First-principles data

compound  space group  theory  remark  result
Ru2Rh  R32  r²SCAN  -  electronic DOS in a window of about ±0.2 eV centered on the Fermi energy 0.829 states/eV per atom; free-carrier plasma energy averaged over all directions 6.406 eV; ab-plane unscreened plasma frequency 6.236 eV; Drude plasma energy ħω_p along the c axis 6.735 eV; direction-averaged ρλ 6.871 10⁻¹⁶ Ω m²; ρλ perpendicular to the c-axis 7.441 10⁻¹⁶ Ω m²
MoZr2N  #71  HSE06  -  electronic DOS in a window of about ±0.2 eV centered on the Fermi energy 0.544 states/eV per atom; average Fermi velocity 3.523 10⁵ m/s
MnP-type PdSi  #62  LAK  -  electronic DOS in a window of about ±0.2 eV centered on the Fermi energy 0.266 states/eV per atom
CaLuSeS  R3m  TM  doubtful: the cell isn't fully relaxed  electronic DOS in a window of about ±0.2 eV centered on the Fermi energy 0.327 states/eV per atom; average Fermi velocity 6.553 10⁵ m/s